hydroxylated (001) surface of monoclinic HfO2, bearing 7.6 bridging OH groups per square nanometre, reaction O-H* + Ti(OiPr)4 → O-Ti(OiPr)3* + iPrOH (first ligand exchange), in-plane supercell area 1.06 nm² by transition-state theory on rev-vdW-DF2//r2SCAN+rVV10 (remark: r2SCAN+rVV10 missed its lab check on barriers; a lower path may exist; crowded by its periodic images) => log10 of the rate coefficient in s⁻¹ for crossing the barrier out of the adsorbed state at 100 °C 8.7, log10 of the rate coefficient in s⁻¹ for crossing the barrier out of the adsorbed state at 200 °C 9.6, log10 of the rate coefficient in s⁻¹ for crossing the barrier out of the adsorbed state at 300 °C 10.1, log10 of the rate coefficient in s⁻¹ for crossing the barrier out of the adsorbed state at 400 °C 10.5
H-passivated Si(001)-(2×1), reaction GeCl4(g) + H* → GeCl3* + HCl(g) (exchange with a surface group; the two bonds swap partners) at a surface Si atom, in-plane supercell area 2.36 nm² by transition-state theory on r2SCAN+rVV10 (remark: not checked against measurements) => log10 of the rate coefficient in s⁻¹ for crossing the barrier out of the adsorbed state at 800 °C 6.0
biaxially strained H-covered Ge(001)-(2×1), ε = −3.0%, reaction H* + H* → H2(g) (recombinative desorption) with one atom from each of two neighbouring top atoms that aren't dimerised (GeH-H and GeH-H), in-plane supercell area 2.41 nm² by transition-state theory on HSE06-D3(BJ)//r2SCAN+rVV10 (remark: r2SCAN+rVV10 missed its lab check on barriers; a lower path may exist) => log10 of the rate constant in s⁻¹ at 300 °C -3.2, log10 of the rate constant in s⁻¹ at 400 °C -0.4, log10 of the rate constant in s⁻¹ at 500 °C 1.7
Ir(111) with 8.8 F/nm² on the terrace, etch step *IrF4 + *F → IrF5(g) (the Ir is an adatom, and takes F from the terrace), 1.02 nm² slab cell by transition-state theory on RPBE//r2SCAN+rVV10 (remark: not checked against measurements; its electronic state is in doubt; the products lie above the transition state) => log10 of the rate constant for crossing the barrier from the initial state, in s⁻¹, at 25 °C 3.2, log10 of the rate constant for crossing the barrier from the initial state, in s⁻¹, at 250 °C 7.3, log10 of the rate constant for crossing the barrier from the initial state, in s⁻¹, at 600 °C 9.5
otherwise hydrogen-terminated Si(110) surface, reaction F* + H* → HF(g) (recombinative desorption) at two bonded surface atoms (Si-F and Ge-H), A_cell = 1.25 nm² by transition-state theory on rev-vdW-DF2//r2SCAN+rVV10 (remark: r2SCAN+rVV10 missed its lab check on barriers; the products lie above the transition state) => log₁₀(k/s⁻¹) for barrier crossing at 400 °C -5.4, log₁₀(k/s⁻¹) for barrier crossing at 600 °C -1.1, log₁₀(k/s⁻¹) for barrier crossing at 800 °C 1.6, log₁₀(k/s⁻¹) for barrier crossing at 1000 °C 3.5
hydroxylated α-cristobalite SiO2(101) with 4.9 single silanols per nm², reaction O-Hf(NEtMe)3* + H2O + H2O → O-Hf(NEtMe)2(OH)* + HNEtMe + H2O (co-reactant's ligand exchange; following O-H* + Hf(NEtMe)4 → O-Hf(NEtMe)3* + HNEtMe; the grafted Hf is bonded to one O and one OH of the surface), in-plane supercell area 1.63 nm² by transition-state theory on r2SCAN+rVV10 (remark: this method missed its lab check on barriers; the products lie above the transition state) => log10 of the rate coefficient in s⁻¹ for crossing the barrier out of the adsorbed state at 100 °C 8.5, log10 of the rate coefficient in s⁻¹ for crossing the barrier out of the adsorbed state at 200 °C 9.0, log10 of the rate coefficient in s⁻¹ for crossing the barrier out of the adsorbed state at 300 °C 9.4, log10 of the rate coefficient in s⁻¹ for crossing the barrier out of the adsorbed state at 400 °C 9.6
β-Si3N4(0001) slab capped with 6.0 OH/nm² and 6.0 NH/nm², etch step (*N)SiF3 + HF(g) + NH3(g) → *NH + NH3(g) + SiF4(g) (HF breaking the last Si-N back bond, with NH3 as the proton's relay; once the site has reacted with 2 HF), A_cell = 1.50 nm² by transition-state theory on HSE06-D3(BJ)//r2SCAN+rVV10 (remark: r2SCAN+rVV10 missed its lab check on barriers; a lower adsorbed state, with the proton already passed, may exist; a proton is already shared or passed in the adsorbed state; the surface is metastable, as it has a lower form) => common logarithm of the rate coefficient in s⁻¹ for crossing the barrier from the adsorbed state at 25 °C -9.8, common logarithm of the rate coefficient in s⁻¹ for crossing the barrier from the adsorbed state at 250 °C -0.3, common logarithm of the rate coefficient in s⁻¹ for crossing the barrier from the adsorbed state at 600 °C 4.8
W(110) with 3.5 F/nm² on the terrace, etch step *WO2 + *F → WO2F(g) (the W is an adatom, and takes F from the terrace), 1.13 nm² slab cell by transition-state theory on rev-vdW-DF2//r2SCAN+rVV10 (remark: not checked against measurements; a higher saddle may lie on the way; the products lie above the transition state) => log10 of the rate constant for crossing the barrier (in s⁻¹) at 25 °C -2.6, log10 of the rate constant for crossing the barrier (in s⁻¹) at 250 °C 3.9, log10 of the rate constant for crossing the barrier (in s⁻¹) at 600 °C 7.4
bare bixbyite In2O3(111) surface, ligand transfer O* + NbF5 → O-NbF4* + F*, which hands F to a top In atom (originally bonded to 5 O), 1.78 nm² slab cell by transition-state theory on r2SCAN+rVV10 (remark: not checked against measurements; a higher saddle may lie on the way) => log10 of the unimolecular rate constant in s⁻¹ at 150 °C, adsorbed state to transition state -0.1, log10 of the unimolecular rate constant in s⁻¹ at 250 °C, adsorbed state to transition state 2.4, log10 of the unimolecular rate constant in s⁻¹ at 350 °C, adsorbed state to transition state 4.0
H-passivated Si0.75Ge0.25(001)-2×1, except at the reaction site, pseudomorphic to Si with −1.0% in-plane strain, reaction Si2H6(g) → SiH3* + SiH3* (dissociative adsorption) at the two atoms of one dimer (bare Ge and bare Ge), in-plane supercell area 2.36 nm² by transition-state theory on HSE06-D3(BJ)//r2SCAN+rVV10 (remark: r2SCAN+rVV10 missed its lab check on barriers; one random arrangement of the alloy) => log10 of the rate coefficient in s⁻¹ for crossing the barrier out of the adsorbed state at 800 °C 10.3, log10 of the rate coefficient in s⁻¹ for crossing the barrier out of the adsorbed state at 1000 °C 10.5
Mo(110) with 3.6 Cl/nm² on the terrace, etch step *MoO2 + *Cl → MoO2Cl(g) (the Mo is an adatom, and takes Cl from the terrace), 1.12 nm² slab cell by transition-state theory on rev-vdW-DF2//r2SCAN+rVV10 (remark: not checked against measurements; a higher saddle may lie on the way; the products lie above the transition state) => log10 of the rate constant for crossing the barrier (in s⁻¹) at 25 °C 2.9, log10 of the rate constant for crossing the barrier (in s⁻¹) at 250 °C 7.1, log10 of the rate constant for crossing the barrier (in s⁻¹) at 600 °C 9.4
Pt(111) with 0.9 F/nm² on the terrace, etch step *PtF3 + *F → PtF4(g) (the Pt is an adatom, and takes F from the terrace), 1.07 nm² slab cell by transition-state theory on rev-vdW-DF2//r2SCAN+rVV10 (remark: not checked against measurements; its electronic state is in doubt; the products lie above the transition state) => log10 of the rate constant for crossing the barrier (in s⁻¹) at 25 °C 2.0, log10 of the rate constant for crossing the barrier (in s⁻¹) at 250 °C 6.5, log10 of the rate constant for crossing the barrier (in s⁻¹) at 600 °C 8.9
GaN(10-10) facet whose top Ga atoms each carry one OH and whose top N atoms each carry one H, etch step *Ga + *OH + HBr(g) → *Ga-Br + H2O(g) (HBr turning OH into H2O), A_cell = 0.99 nm² by transition-state theory on RPBE//r2SCAN+rVV10 (remark: not checked against measurements; a higher saddle may lie on the way; the saddle covers only a later part of the step) => log10 of the barrier-crossing rate constant in s⁻¹ from the path's initial state at 25 °C 5.6, log10 of the barrier-crossing rate constant in s⁻¹ from the path's initial state at 250 °C 8.7
bare TiN film surface, (100) orientation, reaction MoF6 → MoF5* + F* (dissociative adsorption), in-plane supercell area 1.16 nm² by transition-state theory on rev-vdW-DF2//r2SCAN+rVV10 (remark: r2SCAN+rVV10 missed its lab check on barriers; a higher saddle may lie on the way; a structure isn't fully relaxed; its electronic state is in doubt; the path was followed in a higher electronic state) => log10 of the rate coefficient in s⁻¹ for crossing the barrier out of the adsorbed state at 100 °C 7.1, log10 of the rate coefficient in s⁻¹ for crossing the barrier out of the adsorbed state at 200 °C 8.1, log10 of the rate coefficient in s⁻¹ for crossing the barrier out of the adsorbed state at 300 °C 8.8, log10 of the rate coefficient in s⁻¹ for crossing the barrier out of the adsorbed state at 400 °C 9.3
H-covered (0001) surface of the 4H polytype of SiC, with bilayer steps, reaction H* + H* → H2(g) (recombinative desorption) at an atom of a step's edge and a top atom bonded to it (C-H and Si-H), in-plane supercell area 2.62 nm² by transition-state theory on r2SCAN+rVV10 (remark: this method missed its lab check on barriers) => log10 of the rate constant in s⁻¹ at 1100 °C 1.3, log10 of the rate constant in s⁻¹ at 1350 °C 3.2, log10 of the rate constant in s⁻¹ at 1600 °C 4.6
NiAl(110) with 1.1 Br per nm² on its terrace, etch step *NiBr + *Br → NiBr2(g) (the Ni is an adatom, and takes Br from the terrace), 0.92 nm² cell by transition-state theory on rev-vdW-DF2//r2SCAN+rVV10 (remark: not checked against measurements; the products lie above the transition state) => log10 of the rate constant for crossing the barrier (in s⁻¹) at 25 °C 10.3, log10 of the rate constant for crossing the barrier (in s⁻¹) at 250 °C 11.3, log10 of the rate constant for crossing the barrier (in s⁻¹) at 600 °C 11.8
hydroxylated α-Al2O3 substrate, (0001) face, bridging OH site density 15.3 nm⁻², reaction (O)2AlCl* + H2O → (O)2Al(OH)* + HCl (co-reactant's ligand exchange; following O-H* + AlCl3 → O-AlCl2* + HCl and then O-H* + O-AlCl2* → (O)2AlCl* + HCl; the grafted Al is bonded to two O and one OH of the surface), in-plane supercell area 1.37 nm² by transition-state theory on HSE06-D3(BJ)//r2SCAN+rVV10 (remark: r2SCAN+rVV10 missed its lab check on barriers; the products lie above the transition state; the saddle may be that of another motion) => log10 of the rate coefficient in s⁻¹ for crossing the barrier out of the adsorbed state at 300 °C 7.7, log10 of the rate coefficient in s⁻¹ for crossing the barrier out of the adsorbed state at 400 °C 8.4
Ru(0001) clean surface, reaction N2H4 → NHNH2* + H* (dissociative adsorption), in-plane supercell area 1.01 nm² by transition-state theory on rev-vdW-DF2//r2SCAN+rVV10 (remark: r2SCAN+rVV10 missed its lab check on barriers) => log10 of the rate coefficient in s⁻¹ for crossing the barrier out of the adsorbed state at 100 °C 4.7, log10 of the rate coefficient in s⁻¹ for crossing the barrier out of the adsorbed state at 200 °C 6.5, log10 of the rate coefficient in s⁻¹ for crossing the barrier out of the adsorbed state at 300 °C 7.7, log10 of the rate coefficient in s⁻¹ for crossing the barrier out of the adsorbed state at 400 °C 8.6
CaF2(111), ligand transfer F* + Si(CH3)4 → CH3* + SiF(CH3)3, which hands CH3 to a top Ca atom (originally bonded to 7 F), 1.52 nm² cell by transition-state theory on r2SCAN+rVV10 (remark: this method missed its lab check on barriers; a lower path may exist) => log10 of the unimolecular rate constant in s⁻¹ at 150 °C, adsorbed state to transition state -16.7, log10 of the unimolecular rate constant in s⁻¹ at 250 °C, adsorbed state to transition state -11.0, log10 of the unimolecular rate constant in s⁻¹ at 350 °C, adsorbed state to transition state -7.2
otherwise clean Si(001)-2×1 having one P atom as dimer partner of the first atom, reaction H* + H* → H2(g) (recombinative desorption) at neighbouring atoms of two dimers in one row (Si-H and Si-H), in-plane supercell area 2.36 nm² by transition-state theory on RPBE//r2SCAN+rVV10 (remark: r2SCAN+rVV10 missed its lab check on barriers; a bare dimer is flat rather than buckled in some state) => log10 of the rate constant in s⁻¹ at 400 °C -0.8, log10 of the rate constant in s⁻¹ at 600 °C 2.6, log10 of the rate constant in s⁻¹ at 800 °C 4.8, log10 of the rate constant in s⁻¹ at 1000 °C 6.3
GaN(10-10) surface without adsorbates, reaction Al (adatom) + Ga (top layer) → Al (top layer) + Ga (adatom) (an adatom's exchange into the top layer), in-plane supercell area 1.32 nm² by transition-state theory on rev-vdW-DF2//r2SCAN+rVV10 (remark: not checked against measurements) => log10 of the rate constant in s⁻¹ at 700 °C 7.4, log10 of the rate constant in s⁻¹ at 900 °C 8.3, log10 of the rate constant in s⁻¹ at 1100 °C 8.9